Computed values

LDA run on monoclinic Ge2 N4 Si1 (010) surface (P2₁/m, no. 11), 7.6 Å thick film finished: VBM depth below vacuum = 6.0 eV
PBEsol run on Mn2IrPd (C2/m), neutral Pd vacancy, 32-atom cell finished: average displacement of first-nearest-neighbor atoms away from the defect site = -0.052 Å, maximum atomic displacement in the host lattice = 0.081 Å
PBEsol run on orthorhombic C1 N5 Zr6 (Cmmm, no. 65), O atom occupying a N lattice site (ON) (site 3 of 3), x_O = 20% finished: D(E) averaged from about 0.4 eV below to about 0.4 eV above EF = 0.336 states/eV per atom
PBE run on chalcopyrite AgGaS2 (I-42d), (110) surface, 10.2 Å film finished: average nearest-neighbor distance ⟨dNN⟩ = 2.329 Å, geometric slab thickness excluding atomic radii = 9.218 Å, shortest interatomic distance = 2.185 Å
PBEsol run on Cd1 I4 Mg1, neutral I vacancy (VI) (next to 2 Cd and 1 Mg) in a sheet, 36-atom supercell finished: WF = 3.8 eV
PBEsol run on orthorhombic K1 Na1 Te1 (001) surface (Pnma, no. 62), 9.4 Å thick film finished: VBM depth below vacuum = 3.5 eV
PET-MAD-S 1.6 (machine-learned potential) run on orthorhombic Hf1 O4 W1 (Cmmm, no. 65), vanadium atom occupying a W lattice site, site fraction 1/4 finished: ΔE_sub = -2.6 eV
PET-OMAD-S (machine-learned potential) run on Hf2TiN3 (I4/mmm) finished: volume = 11 Å^3/atom
LDA run on rock-salt YN (Fm-3m), (001) surface, 12.3 Å film (remark: doubtful: it includes the strain energy of another functional's geometry) finished: γ_surf = 1.3 J/m2
PBE run on hexagonal Co1 Cu1 (112̄0) surface (P6̄m2, no. 187), 8.6 Å thick film finished: magnetization M = 0.8 μB/atom
PET-MAD-S 1.6+D3(BJ) (machine-learned potential) run on orthorhombic Hg1 Mg2 Se1 Te2 (Imm2, no. 44) finished: volume = 31 Å^3/atom
PBE run on LaRu2P2 (I4/mmm), Sr substituting for La, 1 in 5 finished: ΔE_sub = 0.7 eV
LDA run on cubic Ni (111) surface (Fm3̄m, no. 225), 10.0 Å thick film finished: magnetization M = 0.7 μB/atom
rev-vdW-DF2 run on monoclinic As2 Cl2 Co1 P1 (C2, no. 5) finished: volume = 22 Å^3/atom
PBEsol run on orthorhombic NiGe (010) surface, 6.9 Å thick film finished: average nearest-neighbor distance ⟨dNN⟩ = 2.322 Å, geometric slab thickness excluding atomic radii = 5.218 Å, shortest interatomic distance = 2.310 Å
LDA run on cristobalite-like GeSe₂ (110) surface (I4̄2d, no. 122), 12.2 Å thick film finished: CBM depth below vacuum = 4.9 eV
PBEsol run on tetragonal Cr1 Si2 (110) surface (I4/mmm, no. 139), 6.5 Å thick film (remark: doubtful) finished: WF = 4.3 eV; vs measured: Cr1 Si2 (P6222): work function 3.7 eV
optB88-vdW run on orthorhombic Hf1 Mo2 Si6 (001) surface (C222, no. 21), 13.0 Å thick film finished: WF = 4.5 eV
PBEsol run on Zn6S5Te (P3m1), Cl substituting for S (site 4 of 5), 1 in 20 (remark: doubtful: the moment doesn't fit the electron count, so bands are partly filled on this k-mesh) finished: total spin moment per cell = 0.503 μB, maximum spin magnetic moment on a single atom = 0.020 μB
HSE06@PBE run on orthorhombic As2 O3 (Fdd2, no. 43), freestanding sheet, thickness 1 layer finished: VBM depth below vacuum = 6.8 eV
r2SCAN run on triclinic Pd2 Pt2 S1 Se6 Te1 (P1, no. 1) finished: me* = 0.42 m_e
MACE-MPA-0 (machine-learned potential) run on monoclinic Re1 W6 (C2/m, no. 12) finished: Voigt–Reuss–Hill shear modulus = 147.8 GPa, VRH-averaged elastic modulus E = 390.4 GPa, Poisson's ratio (Voigt–Reuss–Hill average) = 0.320
PBE+D3(BJ) run on CdMgCl4 (C2/m), sheet, 5 layers finished: me* = 0.41 m_e
HSEsol run on pyrite FeS2 (Pa-3) finished: calculated Eg = 1.9 eV